First-principles data

Crystal & Method & Shortest N–Si bond length between adsorbate and surface [Å] & Intramolecular C–C bond length of the adsorbed species [Å] & C-N bond length of the adsorbed species [Å] \\
\hline
adsorbed CH$_{3}$CH(CH$_{3}$)N on Co/Si-terminated CoSi$_{2}$(110) & rev-vdW-DF2 & 1.75 & 1.53 & 1.47 \\